DFT results

Crystal	Case	Theory	Remark	Energy change on moving the solute from a substitutional site in bulk Ir to the segregation site [eV]
F at the Σ7 (321)[-111] symmetric tilt grain boundary in fcc Ir	substituting for Ir 2.6 Å from the boundary plane, one solute atom per 0.83 nm²	DFT (r2SCAN)	this method missed its lab check	-0.86
S segregant at the Ti-terminated Ir(111)/TiN(111) coincidence interface	most open Ir site, solute density 1/1.02 nm⁻², coincidence cell 16:13, twist 13.9°, ε(TiN) = 0.8%, 0.8%	DFT (r2SCAN)	not checked against measurements; an idealized interface, with no sites tried inside the TiN	-0.72